First-principles data

formula  symmetry  functional  remark  energy relative to the composition-weighted average of AuLi4 and CuLi4 in their I4/m forms [meV/atom]
CuAuLi8  I41/a, No. 88  HSEsol+SOC  doubtful: it includes the strain energy of another functional's geometry  -0.207